Calculated properties

With r²SCAN, we obtain for scandium niobate (Pnc2) a mean Bader atomic volume of scandium of 8.5 Å^3, a mean Bader atomic volume of niobium of 9.1 Å^3 and a mean Bader atomic volume of oxygen of 13.1 Å^3.
With r²SCAN, we obtain for Pd4Hf3Sb4 (Pm) a mean Bader atomic volume of hafnium of 15.2 Å^3, a mean Bader atomic volume of palladium of 19.6 Å^3 and a mean Bader atomic volume of antimony of 26.0 Å^3.
With r²SCAN, we obtain for VPd6Cd (P4/mmm) a mean Bader atomic volume of vanadium of 9.9 Å^3, a mean Bader atomic volume of palladium of 16.1 Å^3 and a mean Bader atomic volume of cadmium of 14.7 Å^3.
With r²SCAN, we obtain for GaZn3Zr3 (Imm2) a mean Bader atomic volume of zirconium of 17.1 Å^3, a mean Bader atomic volume of zinc of 18.7 Å^3 and a mean Bader atomic volume of gallium of 19.5 Å^3.
Calculations on LaAl7 (Fm-3m) with r²SCAN yield a mean Bader atomic volume of lanthanum of 21.8 Å^3 and a mean Bader atomic volume of aluminum of 18.9 Å^3.
Calculations on tin(II) sulfide (Cmc2_1) with r2SCAN+rVV10 yield a mean Bader atomic volume of tin of 23.0 Å^3 and a mean Bader atomic volume of sulfur of 26.4 Å^3.
Calculations on AgIBr (P-1) with r2SCAN+rVV10 yield a mean Bader atomic volume of silver of 20.1 Å^3, a mean Bader atomic volume of iodine of 39.8 Å^3 and a mean Bader atomic volume of bromine of 30.9 Å^3.
With r²SCAN, we obtain for ordered Ta0.375Nb0.625 (P4/mmm) a mean Bader atomic volume of tantalum of 19.0 Å^3 and a mean Bader atomic volume of niobium of 17.5 Å^3.